{"compound": "HfSn2S4", "space_group": "Pnma", "method": "r²SCAN+rVV10", "formation energy [eV per atom]": -1.1}
{"compound": "Be2PH", "space_group": "P21/m", "method": "r²SCAN+rVV10", "formation energy [eV per atom]": -0.2}
{"compound": "V3Cr3C", "space_group": "Fd-3m", "method": "DFT (r2SCAN)", "formation energy [eV per atom]": -0.1}
{"compound": "Ca2GeN2", "space_group": "P42/mbc", "method": "DFT (r2SCAN)", "formation energy [eV per atom]": -1.0}